## bare Ru(0001), reaction RuCp2 → C10H9Ru* + H* (by C-H scission; RuCp2 = bis(cyclopentadienyl)ruthenium) at a full inhibitor layer of butanethiol (bound by BuSH → C4H9S* + ½ H2; 5.7 per nm²), 1.57 nm² cell, gas at 10 Pa
transition-state theory on r²SCAN+rVV10 results
remark: not checked against measurements; from a constrained structure, not a true saddle; the final products' energy is unknown; with estimated vibrations
common logarithm of the net per-site reaction rate in s⁻¹ at 150 °C, competition from other reactions ignored: -65.7
common logarithm of the net per-site reaction rate in s⁻¹ at 250 °C, competition from other reactions ignored: -53.2
common logarithm of the net per-site reaction rate in s⁻¹ at 350 °C, competition from other reactions ignored: -44.7